DFT-r2SCAN predicts that Mg2Sc6C in Fm-3m has an a-axis length of 9.240 Å.